Computed values

Task: estimate the r2SCAN+rVV10 result for the band of the antisymmetric Si-C stretch of CH3 bonded to Si (mixed with the rock of CH3 bonded to Si; one mode per cell) at the reacting site after the step Si-H* + SiMe3(NMe2) → Si-SiMe3* + HNMe2 on Si(110):H with one H on every atop site (slab model with a cell area of 1.3 nm²) (remark: not checked against measurements; this method's intensities are noisy on Si and Ge, and weak ones by twofold or more; the product may have lower forms).
Answer: IR intensity per cell from the dynamic dipole normal to the surface 0.0 km/mol

Q: What does DFT-PBEsol give for the band of the bend of H bonded to two Si (mixed with the bend of SiH bonded to two Ge; the higher in wavenumber of 2 such; one mode per cell) at the reacting site after the step Cl* + H* → HCl(g) (with both atoms from the first of two neighbouring top atoms that aren't dimerised (SiH-Cl and SiH-H); each site atom also has an outer H) on otherwise H-covered Ge(001)-2×1, with its top layer of Si (slab model with a cell area of 2.6 nm²) (remark: not checked against measurements; the product may have lower forms)?
A: The IR intensity per cell from the dynamic dipole normal to the surface is 1.3 km/mol.

Task: estimate the DFT-PBEsol result for the band of the scissor of NH2 bonded to Si (6 modes per cell) at the reacting site after the step N-H* + MoCl5 → N-MoCl4* + HCl on β-Si3N4(0001) with 6.0 NH2 and 6.0 NH per nm² (1.5 nm² cell) (remark: not checked against measurements; the product may have lower forms).
Answer: IR intensity per cell from the dynamic dipole normal to the surface 130 km/mol

Q: What does DFT-PBEsol give for the band of the umbrella of CH3 bonded to N (2 modes per cell) at the reacting site after the step SiMe3(NMe2) → SiMe3* + NMe2* on pristine α-Al2O3(0001) (slab model with a cell area of 1.4 nm²) (remark: not checked against measurements; the product may have lower forms)?
A: The IR intensity per cell from the dynamic dipole normal to the surface is 0.5 km/mol.

Q: What does DFT-PBEsol give for the band of the free O-H stretch of hydrogen-bonded OH2 bonded to Hf (3 modes per cell) on hydroxylated (-111) surface of monoclinic HfO2 with 2.3 terminal OH/nm², 2.3 bridging OH/nm² and 2.3 H2O/nm² (slab model with a cell area of 1.3 nm²) (remark: not checked against measurements; rough, from few k-points)?
A: The per-cell infrared absorption intensity summed over x and y in the surface plane is 390 km/mol.

Task: estimate the r2SCAN+rVV10 result for the band of the C-N stretch of N bonded to C and Mo (mixed with the skeletal bend at C bonded to three C and N; Mo-N stretch of N bonded to C and Mo; one mode per cell) at the reacting site after the step O-H* + Mo(NtBu)2(NMe2)2 → O-Mo(NtBu)2(NMe2)* + HNMe2 on α-cristobalite SiO2(101) with 4.9 single silanols per nm² (1.6 nm² cell) (remark: not checked against measurements; the product may have lower forms).
Answer: IR intensity per cell from the dynamic dipole normal to the surface 9.0 km/mol

Q: What does rev-vdW-DF2 give for the band of the Mo-O stretch of O bonded to Mo and Ru (one mode per cell) at the reacting site after the step MoOCl4 → MoOCl3* + Cl* on bare Ru(0001) (1.0 nm² cell) (remark: not checked against measurements; the product may have lower forms)?
A: The IR intensity per cell from the dynamic dipole normal to the surface is 5.0 km/mol.

Task: estimate the DFT-PBEsol result for the band of the rock of SiH3 bonded to Si (2 modes per cell) at the reacting site after the step Si2H6(g) → Si2H5* + H* (at the two atoms of one dimer (bare Si and bare Si)) on clean Si0.25Ge0.75(001)-2×1 (2.5 nm² cell) (remark: not checked against measurements; the product may have lower forms; rough, from few k-points).
Answer: per-cell infrared absorption intensity summed over x and y in the surface plane 260 km/mol

Task: estimate the DFT-PBEsol result for the band of the Al-N stretch of NH bonded to Al and Hf (mixed with the motion of the slab's own bonds; one mode per cell) at the reacting site after the step N-H* + Hf(NMe2)4 → N-Hf(NMe2)3* + HNMe2 on (10-10) face of AlN whose topmost Al atoms each carry one NH2 and whose topmost N atoms each carry one H (slab model with a cell area of 0.9 nm²) (remark: not checked against measurements; the product may have lower forms; rough, from few k-points).
Answer: per-cell infrared absorption intensity summed over x and y in the surface plane 120 km/mol

Task: estimate the rev-vdW-DF2 result for the band of the Si-H stretch of SiH bonded to two Cl and Si (one mode per cell) at the reacting site after the step SiH2Cl2(g) → SiHCl2* + H* (at the two atoms of one dimer (bare Si and bare Si)) on clean Si0.5Ge0.5(001)-2×1 (slab model with a cell area of 2.5 nm²) (remark: not checked against measurements; the product may have lower forms).
Answer: IR intensity per cell from the dynamic dipole normal to the surface 0.9 km/mol

Q: What does rev-vdW-DF2 give for the band of the O-H stretch of OH bonded to three Zn (one mode per cell) at the reacting site after the step O-H* + MoO2Cl2 → O-MoO2Cl* + HCl on hydroxylated wurtzite ZnO(0001), with 5.6 bridging OH per nm² (1.1 nm² cell) (remark: not checked against measurements; the slab has an unscreened polarization field; the product may have lower forms)?
A: The IR intensity per cell from the dynamic dipole normal to the surface is 9.3 km/mol.

Q: What does rev-vdW-DF2 give for the band of the rock of CH3 bonded to Si (mixed with the antisymmetric Si-C stretch of CH3 bonded to Si; the 3rd highest in wavenumber of 3 such; 2 modes per cell) at the reacting site after the step O-H* + SiMe3(NMe2) → O-SiMe3* + HNMe2 on hydroxylated monoclinic ZrO2(-111), with 4.5 bridging OH per nm² (1.3 nm² cell) (remark: not checked against measurements; the product may have lower forms)?
A: The IR intensity per cell from the dynamic dipole normal to the surface is 0.1 km/mol.